Q: What does DD-r2SCANH with spin-orbit coupling give for BeMoO$_4$ (space group I$\bar{4}$, No. 82)?
A: The computed energy band gap is 7.89 eV.

Q: What does DFT (r2SCAN) give for ErMgHg$_2$ (space group Fm$\bar{3}$m, No. 225) (remark: 4f levels left out)?
A: The computed energy band gap is 0.00 eV.